{"formula": "Cu2Ca4BaN4", "sg": "No. 130", "case": "(001) face, terminated by 4 Ca over 4 N, from the bulk band edges", "xc": "hybrid DFT (HSE06)", "ionisation energy [eV]": 2.76}
{"formula": "ScAl2F9", "sg": "P-3m1", "case": "(0001) surface, ending in half a plane of F over Al, from the bulk band edges", "xc": "DFT (r2SCAN)", "ionisation energy [eV]": 11.69}
{"formula": "WCaO4", "sg": "No. 141", "case": "(101) face, terminated by Ca over 2 O, from the bulk band edges", "xc": "DFT (r2SCAN)", "ionisation energy [eV]": 6.69}
{"formula": "Ca4Al2Si2O11", "sg": "C2", "case": "(100) surface, ending in Ca over half a plane of O and O, from the bulk band edges", "xc": "hybrid DFT (HSE06)", "ionisation energy [eV]": 6.61}
{"formula": "H-type La2Si2O7", "sg": "No. 2", "case": "(010) face, terminated by half a layer of O over O, from the bulk band edges", "xc": "DFT (r2SCAN)", "ionisation energy [eV]": 7.56}
{"formula": "hexagonal InFeO3", "case": "(10-11) face, terminated by half a layer of In over 2 O, from the bulk band edges", "xc": "r2SCAN+U", "ionisation energy [eV]": 5.51}
{"formula": "Ga2CaAs2O7", "sg": "No. 155", "case": "(0001) face, terminated by half a layer of Ca over 3 O, from the bulk band edges", "xc": "DFT (r2SCAN)", "ionisation energy [eV]": 4.94}
{"formula": "stannite-type CdCu2GeTe4", "case": "(101) face, terminated by half a layer of Cd over Te, from the bulk band edges", "xc": "r2SCAN+rVV10", "ionisation energy [eV]": 4.75}
{"formula": "Sc2MgSe4 spinel", "case": "(100) face, terminated by half a layer of Mg over 2 Se, from the bulk band edges", "xc": "DFT (r2SCAN)", "ionisation energy [eV]": 5.86}
{"formula": "swedenborgite (Be4NaSbO7)", "case": "(11-20) face, terminated by half a layer of Be2O4 over NaBe2SbO3, from the bulk band edges", "xc": "DFT (r2SCAN)", "ionisation energy [eV]": 7.80}
{"formula": "ZrCuF6", "sg": "No. 2", "case": "(010) face, terminated by F over 2 F, from the bulk band edges", "xc": "hybrid DFT (HSE06)", "ionisation energy [eV]": 10.03}
{"formula": "SrHf(BO3)2", "sg": "R-3", "case": "(01-12) surface, ending in O over B, O, O and SrHf, from the bulk band edges", "xc": "DFT (r2SCAN)", "ionisation energy [eV]": 7.66}
{"formula": "MnBi4S7", "sg": "No. 12", "case": "(001) face, terminated by S over Bi, from the bulk band edges", "xc": "hybrid DFT (HSE06)", "ionisation energy [eV]": 5.38}
{"formula": "ZnP4O11", "sg": "P-1", "case": "(01-1) surface, ending in O (out of 3 O) over 2 O (out of 3 O) and O, from the bulk band edges", "xc": "hybrid DFT (HSE06)", "ionisation energy [eV]": 10.44}
{"formula": "AlFe4VSi2", "sg": "No. 166", "case": "(10-11) face, terminated by half a layer of Al over Fe, from the bulk band edges", "xc": "hybrid DFT (HSE06)", "ionisation energy [eV]": 4.28}
{"formula": "Al2BaTe4", "sg": "No. 125", "case": "(110) face, terminated by half a layer of Ba over Te, from the bulk band edges", "xc": "hybrid DFT (HSE06)", "ionisation energy [eV]": 4.24}
{"formula": "GaMg2AgS4", "sg": "No. 121", "case": "(001) face, terminated by half a layer of Mg over 2 S, from the bulk band edges", "xc": "DFT (r2SCAN)", "ionisation energy [eV]": 7.33}
{"formula": "CrAlSe3", "sg": "No. 36", "case": "(010) face, terminated by Se over Se and Al, from the bulk band edges", "xc": "r2SCAN+rVV10", "ionisation energy [eV]": 6.02}
{"formula": "BaCo2As2O8", "sg": "No. 148", "case": "(01-12) face, terminated by O over Co, from the bulk band edges", "xc": "hybrid DFT (HSE06)", "ionisation energy [eV]": 6.69}
{"formula": "C16H12MnN2O4", "sg": "No. 2", "case": "(011) face, terminated by NH over H (out of CH), C, C, 2 C (out of C2H) and H, from the bulk band edges", "xc": "hybrid DFT (HSE06)", "ionisation energy [eV]": 6.82}
{"formula": "Ba4Si2Te5Se3", "sg": "No. 1", "case": "(001) face, terminated by Ba over Te, from the bulk band edges", "xc": "hybrid DFT (HSE06)", "ionisation energy [eV]": 4.18}
{"formula": "Al2Ag2TeSe3", "sg": "No. 5", "case": "(20-1) face, terminated by Se over Al, from the bulk band edges", "xc": "r2SCAN+rVV10", "ionisation energy [eV]": 5.88}
{"formula": "MoTaBa2O6", "sg": "No. 225", "case": "(100) face, terminated by TaMoO4 over Ba2O2, from the bulk band edges", "xc": "hybrid DFT (HSE06)", "ionisation energy [eV]": 4.15}
{"formula": "Ca2SiF8", "sg": "No. 12", "case": "(001) face, terminated by Ca over 3 F, from the bulk band edges", "xc": "DFT (r2SCAN)", "ionisation energy [eV]": 7.58}